DFT results

Task: estimate the RPBE result for Ru at the Σ5 (210)[001] symmetric tilt grain boundary in fcc Cu (one solute atom per 0.86 nm²) (remark: the same calculation in r2SCAN missed its lab check).
Answer: solute segregation energy to the lowest-energy site from a substitutional site in bulk Cu (negative if bound) 0.03 eV